Calculated properties

compound, system, theory, remark, result
clean Co(0001), "surface Co atom (bonded to 9 Co, and to 2 C of the adsorbate; 0.2 Å above the adsorbate-free surface's top heavy atom) beside reacted EtI (split into C2H5 (on Co) and I (on Co)), adsorption density 1.19 nm⁻²", PBEsol ΔSCF on r2SCAN+rVV10 geometries, "its lab check passed, but had no case like this; its calibration, in a metal, may not carry over; other products may be lower; about the mean of a spin-split line", "core-level Co 2p3/2 binding energy (from the Fermi level, calibrated to one measured line) 778.23 eV"
"bare CoSi2(111), ending in a Si-Co-Si trilayer", "surface Co atom (bonded to 7 Si, and to Sn of the adsorbate; 0.4 Å below the adsorbate-free surface's top heavy atom) beside reacted Sn(NMe2)4 (split into C6H18N3Sn (on Co and Si) and C2H6N (on Si)), coverage 0.91 per nm²", PBEsol ΔSCF on r2SCAN+rVV10 geometries, "its lab check passed, but had no case like this; its calibration, in a metal, may not carry over; other products may be lower", "core-level Co 2p3/2 binding energy (from the Fermi level, calibrated to one measured line) 778.39 eV"
H–Si(100)(2×1) with one Si–H bond per dimer atom, "Co atom (in C5H5Co; bonded to 5 C, and to 3 Si of the surface) of the adsorbed product of the step Si-H* + CoCp2 → Si-Co(C5H5)* + CpH, adsorption density 0.85 nm⁻²", PBEsol ΔSCF on r2SCAN+rVV10 geometries, "its lab check passed, but had no case like this; its calibration, in a metal, may not carry over; the product may have lower forms; about the mean of a spin-split line; less sure for a transition metal in a compound", "core-level Co 2p3/2 binding energy (from the vacuum level of the adsorbate-free surface, calibrated to one measured line) 783.49 eV"
pristine RuAl(110), "Co atom (in C2CoNO3; bonded to 2 C and N, and to 2 Al of the surface) of reacted Co(CO)3(NO) (split into C2CoNO3 (on Al and Ru) and CO (on Ru)), adsorption density 1.00 nm⁻²", r2SCAN ΔSCF on r2SCAN+rVV10 geometries, "its lab check passed, but had no case like this; its calibration, in a metal, may not carry over; other products may be lower; less sure for a transition metal in a compound", "core-level Co 2p3/2 binding energy (from the Fermi level, calibrated to one measured line) 778.70 eV"